Computed values

Within optB88-vdW, the calcium iridium aluminum silicide CaIrAl4Si2 (P4/mmm) ([100], [001] shear strain component = +1.2%) is found to have a density of electronic states g(E) within roughly 0.2 eV on either side of the Fermi level of 0.205 states/eV per atom, an elastic strain energy of 0.419 meV atom⁻¹ and a stress in shear of 0.609 GPa. Within PBEsol, intermetallic PtCuAl (Imma) is found to have a density of electronic states g(E) within roughly 0.2 eV on either side of the Fermi level of 0.374 states/eV per atom. Within rev-vdW-DF2, the zirconium titanium tungsten silicide Zr2TiWSi4 (Pm) (ε_biax = +0.75% in the (001) plane) is found to have a density of electronic states g(E) within roughly 0.2 eV on either side of the Fermi level of 0.545 states/eV per atom. Within r²SCAN+D3(BJ), WNb2S4Se2 (P3m1) (ε_biax = +1.5% in the (0001) plane) is found to have a density of electronic states g(E) within roughly 0.2 eV on either side of the Fermi level of 0.668 states/eV per atom, an elastic strain energy of 6.487 meV atom⁻¹ and a mean in-plane stress σ∥ (positive = tensile) of 3.390 GPa. Pd3FePt4 (P4/mmm) was studied in LAK, where its density of electronic states g(E) within roughly 0.2 eV on either side of the Fermi level equals 0.891 states/eV per atom, its spin polarization near EF equals -47.34 % and its largest atomic spin magnetic moment equals 3.394 Bohr magnetons. Within HSEsol, intermetallic Ti2V3Mo (R-3m) is found to have a density of electronic states g(E) within roughly 0.2 eV on either side of the Fermi level of 0.953 states/eV per atom, an isotropic shear modulus μ (Hill approximation) of 50.77 GPa, an E_VRH of 140.1 GPa, a C11 of 249.5 GPa, a C12 of 166.1 GPa and a C13 of 143.3 GPa. Within r2SCAN, the titanium selenide Ti3Se4 (C2/m) is found to have a density of electronic states g(E) within roughly 0.2 eV on either side of the Fermi level of 0.595 states/eV per atom and a spin polarization near EF of -13.51 %. Within optPBE-vdW, ZnSbAs (P3m1) is found to have a density of electronic states g(E) within roughly 0.2 eV on either side of the Fermi level of 0.394 states/eV per atom and a ⟨vF⟩ of 8.592 10⁵ m/s.